Simulation summary

Task: estimate the BLYP result for Pt incorporated on the Mo sublattice (PtMo) in scheelite-type BaMoO4 (substitution level 1/4).
Answer: calculated largest E_g near the Fermi energy 1.137 eV and calculated HOMO-LUMO energy gap ΔE_HL 1.137 eV
Experimentally, undoped BaMoO4 (scheelite, I41/a) has an optical gap of 4.3 eV (powder, solid-state synthesis at 900 C, crystallite size 154 nm, UV-Vis absorption).

Q: What does HSE06+D3(BJ) give for a neutral vacancy on the Zn sublattice (VZn) in ZnC (zinc carbide) in P-3m1, #164 (supercell of 36 atoms, under carbon-rich conditions) (remark: doubtful: it includes the strain energy of another functional's geometry)?
A: The formation energy E_f is 1.14 eV.

Task: estimate the ωB97X result for Sr2BiSbO2Te3 in Cm (remark: doubtful: it includes the strain energy of another functional's geometry).
Answer: energy of mixing ΔE_mix (reference states: Sr2Bi2O2Te3 and Sr2Sb2O2Te3, both in space group C2/m) -8.308 meV per atom

Task: estimate the HSE06 result for Zr incorporated on the Sc sublattice (ZrSc) (site 2 of 3) in Sc8C5 (scandium carbide) in C2/m, #12 (substitution level 1/16).
Answer: density of states within about 0.4 eV of the Fermi energy 0.402 states/eV per atom

Task: estimate the revTPSS result for a two-dimensional (2D) nanosheet of SiAsS in P-1, #2 (2 layers thick).
Answer: VBM depth below vacuum 5.44 eV

Task: estimate the PBEsol result for BaYCuSe3 (barium yttrium copper selenide) in P21/m, #11.
Answer: bulk modulus B 49 GPa

Task: estimate the TASK result for Cl incorporated on the Ge sublattice (ClGe) in pyrite-type GeN2 (substitution level 1/8).
Answer: total spin moment m_s of the cell 1 Bohr magnetons and largest local magnetic moment (spin contribution) 0.244 Bohr magnetons

Task: estimate the r²SCAN result for a neutral Ba self-interstitial (Ba(i)) in Ba2Ga3Si (barium gallium silicide) in P-6m2, #187 (cell size N_atoms = 24).
Answer: largest host-atom relaxation distance 0.603 Å